Simulation summary

With PBEsol+DMFT, we obtain for neutral antisite Nb on the Sr sublattice (Nb$_\text{Sr}$) in NbTaSr$_2$O$_6$ [P4/mmm] (supercell size: 40 atoms) a largest local d moment surviving at long times in the paramagnet of 0.505 μ_B and a largest instantaneous d-shell moment m$_{inst}$ of 1.717 μ_B.
With DFT-PBEsol, we obtain for Mg2AuAg [P4/mmm] a DOS near E$_F$ (about ±0.4 eV) of 0.282 states/eV per atom.
Calculations on Al$_2$CuNi$_3$Hf$_2$ [P3m1] with r2SCAN+rVV10 yield a V/N of 14.3 Å³/atom.
With r2SCAN+SOC, we obtain for Al$_2$Pt$_3$Nb [P4/mmm] a DOS near E$_F$ (about ±0.2 eV) of 0.461 states/eV per atom.
With mBEEF, we obtain for In incorporated on the Ge sublattice (In$_\text{Ge}$) in Ni$_5$GeSi [P4/mmm] (on 1 of 4 sublattice sites) (remark: doubtful: it includes the strain energy of another functional's geometry) an energy of substitution of 1.18 eV.
With mBEEF, we obtain for Co$_3$Si [P6$_3$/mmc] a DOS near E$_F$ (about ±0.4 eV) of 0.848 states/eV per atom.
Calculations on the ZnCo$_2$Ge(110) surface [P4/mmm] (4.0 Å slab) with DFT-HSE06 (remark: doubtful) yield a WF of 4.44 eV.
Calculations on a neutral As-site vacancy (V$_\text{As}$) (next to 3 Pd and 6 Y) in PdYAs [P31m] (supercell size: 27 atoms, reference: pure elements) with DFT-HSE06 (remark: doubtful: it includes the strain energy of another functional's geometry) yield a ΔE$_f$ of 4.61 eV.
Calculations on CaHfSb2 [R-3m] with DFT (LDA) yield a calculated band-gap energy of 0.00 eV.
Calculations on Ni incorporated on the Si sublattice (Ni$_\text{Si}$) in β-Lu$_2$Si$_2$O$_7$ (on 1 of 6 sublattice sites) with DFT-HSE06 yield an energy of substitution of 8.93 eV.
Calculations on Cr$_3$WHf$_2$ [R-3m] with mBEEF (remark: doubtful: it includes the strain energy of another functional's geometry) yield a ΔH$_f$ of 0.08 eV atom⁻¹.
Calculations on Pt$_7$CoGe$_4$ [Pm] with SOGGA yield a DOS near E$_F$ (about ±0.4 eV) of 0.372 states/eV per atom.
Calculations on the (001) surface of EuGa [C2/m] (5.2 Å film) with PBEsol+U+SOC yield a WF of 2.66 eV.
With r2SCAN+rVV10, we obtain for the WSnCdO$_6$(100) surface [P4$_2$nm] (7.3 Å slab) a specific surface energy of 1.21 J/m².
With DFT-HSE06, we obtain for a neutral Ag-site vacancy (V$_\text{Ag}$) in AgNiS$_4$ [P2/c] (supercell size: 24 atoms, reference: pure elements) (remark: doubtful: it includes the strain energy of another functional's geometry) a ΔE$_f$ of 0.88 eV.
Calculations on a neutral Ta-site vacancy (V$_\text{Ta}$) in Ta$_3$SrO$_6$ [R3m] (supercell size: 50 atoms, reference: pure elements) with r2SCAN+SOC yield a ΔE$_f$ of -0.62 eV.